DFT results

Within r2SCAN+rVV10, CdInF3 in C2/m is found to have an average partial charge on cadmium by Bader partitioning of 1.50 e, an average partial charge on indium by Bader partitioning of 0.88 e and an average partial charge on fluorine by Bader partitioning of -0.79 e.
Sr₂AgGe in P2₁/m was studied in r2SCAN meta-GGA, where its average partial charge on strontium by Bader partitioning equals 1.32 e, its average partial charge on silver by Bader partitioning equals -1.06 e and its average partial charge on germanium by Bader partitioning equals -1.59 e.
Within r2SCAN meta-GGA, Hf₄Ru₇Si₆ in Im3̄m is found to have an average partial charge on hafnium by Bader partitioning of 1.81 e, an average partial charge on ruthenium by Bader partitioning of -0.85 e and an average partial charge on silicon by Bader partitioning of -0.22 e.
ZnCo2F6 in P-31m was studied in r2SCAN+U, where its average partial charge on zinc by Bader partitioning equals 1.55 e, its average partial charge on cobalt by Bader partitioning equals 1.54 e and its average partial charge on fluorine by Bader partitioning equals -0.77 e.